Simulation summary

formula  space group  functional  remark  magnetic moment [μ_B/atom]
orthorhombic Co1 Fe1 Mn8 Pt6  Fmmm, no. 69  PBEsol  not the ground state  2.15